According to DFT (PBEsol), LuYPCl (R3m) has an a of 3.917 Å, a c-axis length of 19.12 Å, a density of 6.478 g/cm³ and an avg. NN distance r_NN of 2.693 Å.
At the PBE+U level, AgFe₁₁O₁₇ (Cm) shows an a of 10.45 Å, a b-axis length of 6.012 Å, a c-axis length of 12.25 Å and a cell angle beta (conventional cell) of 105.1 deg.
At the DFT (PBEsol) level, TbYAl₄ (P6/mmm) ((11-20)-plane biaxial strain: +1.2%) shows an a of 4.556 Å, a c-axis length of 7.005 Å, a density of 4.734 g/cm³, an avg. NN distance r_NN of 2.787 Å, a minimum first-shell distance around Tb of 3.133 Å and a longest Tb–X distance (X = first-shell neighbor) of 3.502 Å.
According to DFT (r2SCAN), Sr₂LaRuO₆ (R-3) has an a of 6.030 Å, a c-axis length of 14.10 Å, a density of 5.736 g/cm³ and an avg. NN distance r_NN of 2.117 Å.
According to DFT (PBE), HfFe₄Si₂ (P4₂/mnm) has an a of 6.879 Å and a c-axis length of 3.710 Å.
According to DFT (r2SCAN), cubic zinc(II) sulfide has an a of 5.377 Å, a density of 4.162 g/cm³ and an avg. NN distance r_NN of 2.328 Å. When ZnS (F-43m) is measured, a = 5.409 Å (cubic) and the density is 4.09 g/cm³ (β, 300 K).
At the DFT (PBEsol) level, ScNbSn4 (I422) shows an a of 7.013 Å, a c-axis length of 5.591 Å, a density of 7.400 g/cm³, an avg. NN distance r_NN of 2.913 Å, a minimum first-shell distance around Sn of 2.972 Å and a longest Sn–X distance (X = first-shell neighbor) of 3.709 Å.
At the r²SCAN+D3(BJ) level, WMo₃S₄Te₄ (Pm) ((001)-plane biaxial strain: +1%) shows an a of 6.088 Å, a b-axis length of 3.363 Å, a c-axis length of 12.87 Å, a density of 7.027 g/cm³, an avg. NN distance r_NN of 2.530 Å and a minimum first-shell distance around W of 2.386 Å.
At the PBE+D3(BJ) level, InGa3Te2Se2 (P3m1) shows an a of 3.998 Å, a c-axis length of 16.38 Å, a density of 5.399 g/cm³, an avg. NN distance r_NN of 2.580 Å, a minimum first-shell distance around Ga of 2.446 Å and a longest Ga–X distance (X = first-shell neighbor) of 2.660 Å.
According to DFT (PBE), NbW2CN2 (P3m1) has an a of 2.924 Å, a c-axis length of 8.620 Å, a density of 13.03 g/cm³ and an avg. NN distance r_NN of 2.187 Å.
At the PBE+D3(BJ) level, In₃GaSe₃S (P3m1) shows an a of 3.919 Å, a c-axis length of 16.28 Å, a density of 5.239 g/cm³, an avg. NN distance r_NN of 2.581 Å, a minimum first-shell distance around S of 2.544 Å and a longest S–X distance (X = first-shell neighbor) of 2.544 Å.
According to DFT (PBE), Mg₃ZnO₄ (R3m) has an a of 3.007 Å, a c-axis length of 60.24 Å, a density of 4.273 g/cm³, an avg. NN distance r_NN of 2.131 Å, a minimum first-shell distance around Zn of 2.152 Å and a longest Zn–X distance (X = first-shell neighbor) of 2.162 Å.
According to DFT-LDA, HfTiN₂ (P4/mmm) has an a of 3.075 Å, a c-axis length of 4.334 Å, a density of 10.30 g/cm³ and an avg. NN distance r_NN of 2.167 Å.
At the DFT-LDA level, Ag₂In₂SSe₃ (C2) (-2.25% strain applied along the [100] axis) shows an a of 12.72 Å, a b-axis length of 6.026 Å, a c-axis length of 5.932 Å, a density of 5.834 g/cm³, an avg. NN distance r_NN of 2.500 Å and a minimum first-shell distance around S of 2.441 Å.
According to DFT-LDA, BaTiV₂O₈ (I-4m2) (at 3 GPa) has an a of 7.133 Å, a c-axis length of 6.011 Å, a density of 4.507 g/cm³, an avg. NN distance r_NN of 1.806 Å, a minimum first-shell distance around Ti of 2.105 Å and a longest Ti–X distance (X = first-shell neighbor) of 2.174 Å.
According to DFT (PBEsol), LuScAl₂O₆ (P4/mmm) (at 6 GPa) has an a of 3.612 Å, a c-axis length of 7.223 Å, a density of 6.519 g/cm³, an avg. NN distance r_NN of 1.950 Å and an average distance from the Sc site to its 12 nearest neighbors of 2.545 Å.